DFT results

r2SCAN predicts that ZnAu3La2Si4 in P-4m2, #115 has an absorption of a small sphere in water (400 to 700 nm) of 13 μm²/μm³ and an absorption of a small sphere in water (700 to 1350 nm) of 6.1 μm²/μm³.
r2SCAN gives Ca3SiO5 (tricalcium silicate) in P6_3mc, #186 a bulk modulus of 105 GPa.
r²SCAN+rVV10 predicts that UAgBr5 in C2/c, #15 has an electrons per atom (filled shells, Ag 4d) of 9.9, a band centre from the valence band top (filled shells, Ag 4d) of -3.04 eV, an electrons per atom (filled shells, U 6d) of 2.2, an electrons per atom (filled shells, U 5f) of 2.9, a band centre from the valence band top (filled shells, U 5f) of -0.73 eV and an electrons per atom (filled shells, Br 4p) of 5.2.
r²SCAN+rVV10 gives CrSbS4 in C2/m, #12 a mean Bader charge (Cr) of 1.42 e, a mean Bader charge (Sb) of 1.71 e and a mean Bader charge (S) of -0.78 e.
r2SCAN predicts that PdVTi in P4/nmm, #129 has a mean interband ε2 from 800 to 2500 nm of 41.
r2SCAN gives TiMnN2 in Pnma, #62 a mean Bader basin volume (Mn) of 9.6 Å³, a mean Bader basin volume (Ti) of 8.1 Å³ and a mean Bader basin volume (N) of 13.3 Å³.
r2SCAN predicts that Pd8Mn2Sc in C2/m, #12 has a states at the Fermi level per eV per atom of its element (Sc 3d) of 0.26, a states at the Fermi level per eV per atom of its element (Mn 3d) of 0.15 and a states at the Fermi level per eV per atom of its element (Pd 4d) of 0.19.
r2SCAN predicts that NiCrV2 in P4/mmm, #123 has a quadrupole coupling size (Cr) of 9.60 MHz, a highest NQR line (Cr) of 4.80 MHz, a field gradient Vzz (Ni) of 1.62 ×10²¹ V/m², a field gradient's asymmetry (Ni) of 0.00, a quadrupole coupling size (Ni) of 6.33 MHz and a highest NQR line (Ni) of 3.17 MHz.
r2SCAN predicts that SnCo5Sc2Si2 in P4/mbm, #127 has a magnetisation of 0.20 T and a spin polarisation at Fermi level of 60 %.
r²SCAN+U gives MoWCa2O6 in P2_1/c, #14 an energy above hull of 20 meV/atom and a density of 6.23 g/cm³.
r2SCAN predicts that Ag3Mg9La in C2/m, #12 has a resistivity times mean free path along worst axis of 19.6 ×10⁻¹⁶ Ω m².
r2SCAN gives PtNi2 in P-1, #2 a mean Bader charge (Ni) of 0.25 e and a mean Bader charge (Pt) of -0.50 e.
r2SCAN gives ZnPdRhSc in F-43m, #216 a mean Bader basin volume (Sc) of 9.6 Å³, a mean Bader basin volume (Rh) of 19.6 Å³, a mean Bader basin volume (Pd) of 18.8 Å³ and a mean Bader basin volume (Zn) of 12.6 Å³.
r2SCAN gives InNi2Ac2 in Cmmm, #65 a field gradient Vzz (Ac) of -8.57 ×10²¹ V/m², a field gradient's asymmetry (Ac) of 0.51, a field gradient Vzz (Ni) of 4.61 ×10²¹ V/m², a field gradient's asymmetry (Ni) of 0.01, a quadrupole coupling size (Ni) of 18.1 MHz and a highest NQR line (Ni) of 9.03 MHz.
r²SCAN with spin–orbit coupling gives ScMnRuSi2 in I-4m2 a magnetic anisotropy constant of 0.86 MJ/m³, a magnetic anisotropy energy of 0.41 meV per magnetic atom, a magnetic anisotropy field of 5.1 T, a magnetic hardness parameter of 2.44, a bound on the energy product of 36 kJ/m³ and a spin magnetisation of 0.43 T.
r²SCAN+U gives Mo2O13P3 in P-1, #2 a hole mass (along a) of 1.4 m_e.
r2SCAN predicts that Al3NiY in Pnma, #62 (remark: metallic, and in good metals electrons carry most of the heat) has an electronic thermal conductivity by Wiedemann Franz at 300 K of 32 W/(m K), a bulk over shear modulus of 1.53, a longitudinal sound speed of 6.58 km/s, a transverse sound speed of 3.89 km/s, a mean sound speed of 4.31 km/s, a Debye temperature of 496 K and a minimum lattice thermal conductivity of 1.2 W/(m K).
r²SCAN+rVV10 gives GaSiTe4 in I-4, #82 an absorption of a small sphere in water (400 to 700 nm) of 6.2 μm²/μm³ and an absorption of a small sphere in water (700 to 1350 nm) of 11 μm²/μm³.
r2SCAN gives Ag8SiS6 in Pmn2_1, #31 an electron density of states mass of 0.18 m_e, an effective density of conduction states at 300 K of 1.9e+18 per cm³, a distance to the next conduction band of 1.64 eV, a hole mass of 1.7 m_e, a hole density of states mass of 3.2 m_e and an effective density of valence states at 300 K of 1.4e+20 per cm³.
r²SCAN+rVV10 gives InCd2NaTe4 in I-42m, #121 an energy above hull of 27 meV/atom, a cohesive energy of 2.65 eV/atom, a density of 5.03 g/cm³ and a formation energy with spin-orbit coupling of -0.590 eV/atom.
r2SCAN gives VSnS2 in R-3m, #166 (remark: metallic, and in good metals electrons carry most of the heat) a bulk over shear modulus of 2.40, a longitudinal sound speed of 4.53 km/s, a transverse sound speed of 2.34 km/s, a mean sound speed of 2.62 km/s, a Debye temperature of 285 K and a minimum lattice thermal conductivity of 0.68 W/(m K).
r²SCAN+rVV10 gives C10H10N4O in Cc, #9 a bulk modulus of 14 GPa.
r²SCAN+rVV10 predicts that AlGaRb2Se4 in Fddd, #70 has an energy above hull of 40 meV/atom, a cohesive energy of 3.62 eV/atom and a density of 3.91 g/cm³.
r2SCAN gives the 193Ir Mössbauer spectrum of IrSc2Li in Fm-3m, #225 an isomer shift against Ir metal (Ir) of 2.18 mm/s and a quadrupole splitting (Ir) of 0.00 mm/s.
r2SCAN predicts that AgRh5Mg6 in Cmmm, #65 has a reflectance (450 nm) of 53 %, a reflectance (550 nm) of 59 %, a reflectance (633 nm) of 62 % and a reflectance (650 nm) of 62 %.
r2SCAN gives Sc3Au2Sn in Cmmm a field gradient Vzz (Sn) of -6.58 ×10²¹ V/m² and a field gradient's asymmetry (Sn) of 0.92.
r2SCAN gives Li10N3Cl in P-6m2 a hole mass (in the ab plane) of 2.5 m_e and a hole mass (along c) of 3.0 m_e.
r²SCAN+rVV10 predicts that AgYP2Se6 in P-31c, #163 has a bulk modulus of 26 GPa.
r2SCAN predicts that Sn3Cu4Sr2Ge in P-4m2, #115 has an energy of formation of -0.33 eV/atom.
r²SCAN+rVV10 gives Pr2O2IBr in P4mm, #99 a volume of 23.6 Å³/atom.
r2SCAN gives Ra2NpCmO6 in C2/m, #12 a sizes of spin moments (with spin-orbit coupling, Np) of 1.72 μB and a sizes of spin moments (with spin-orbit coupling, Cm) of 6.13 μB.
r2SCAN gives CoZrHfAs in P2_1/m, #11 a volume of 17.4 Å³/atom.